Calculated properties

Q: What does r²SCAN give for AgRb2CsF6 (space group P2_1/c)?
A: The magnitude of e²qQ/h at the Rb site is 11.0 MHz, the highest pure quadrupole resonance frequency of rubidium is 6.09 MHz, the Ag-site V_zz is 0.80 ×10²¹ V/m² and the EFG asymmetry parameter η at the Ag site is 0.21.